Simulation summary

triclinic RuP4 | PBE | crystal density 4.73 g/cm3 | energy relative to competing phases -35 meV/atom | E_coh per atom 4.61 eV per atom; vs measured: density 4.84 g/cm³ (h (triclinic), 298 K, X-ray density)
O3-NaRhO2 (R-3m) | r²SCAN | crystal density 6.10 g/cm3 | energy relative to competing phases -79 meV/atom | E_coh per atom 4.40 eV per atom
CdBiS2Br (C2/m) | r²SCAN | crystal density 6.08 g/cm3 | energy relative to competing phases -7 meV/atom | E_coh per atom 2.83 eV per atom
MnSe (P4/nmm) | r2SCAN+rVV10 | crystal density 4.80 g/cm3 | energy relative to competing phases 54 meV/atom | E_coh per atom 3.96 eV per atom; vs measured: MnSe (cubic, Fm-3m): density 5.45 g/cm³ (298 K); MnSe (α, Fm-3m): cohesive energy 697.9 kJ/mol, or 3.617 eV per atom (0 K, mass spectrometry)
TiScAsSe2 (R3m) | PBE+D3 | crystal density 5.23 g/cm3 | DOS(EF) 0.29 per eV per atom
Co2Cu3O8 (R3m) | r²SCAN | crystal density 5.45 g/cm3 | energy relative to competing phases 119 meV/atom | E_coh per atom 4.14 eV per atom | DOS(EF) 0.17 per eV per atom
Li3Fe5S8 (Pm) | r²SCAN | crystal density 2.88 g/cm3 | energy relative to competing phases 68 meV/atom | E_coh per atom 4.02 eV per atom | DOS(EF) 0.30 per eV per atom
TiB2 (R-3m) | PBE | crystal density 4.11 g/cm3 | E_coh per atom 6.60 eV per atom | DOS(EF) 0.39 per eV per atom; vs measured: TiB2 (hexagonal, P6/mmm): cohesive energy 6.53 eV per atom (atomization energy from thermochemical data at 298 K); TiB2 (hexagonal, hP3, P6/mmm): density 4.5 g/cm³
K4NiO4 (I-42m) | r²SCAN | crystal density 2.13 g/cm3 | energy relative to competing phases 108 meV/atom | E_coh per atom 3.36 eV per atom
Sc2MnSi2 (P4/mbm) | r²SCAN | crystal density 3.89 g/cm3 | energy relative to competing phases 21 meV/atom | E_coh per atom 4.86 eV per atom | DOS(EF) 0.42 per eV per atom
Sr2(CN2)Cl2 (C2/m) | r²SCAN | crystal density 3.20 g/cm3 | energy relative to competing phases -38 meV/atom | E_coh per atom 5.16 eV per atom
ordered RbTa0.5Nb0.5O3 (Pmm2) | r²SCAN | crystal density 5.54 g/cm3 | energy relative to competing phases 22 meV/atom | E_coh per atom 6.06 eV per atom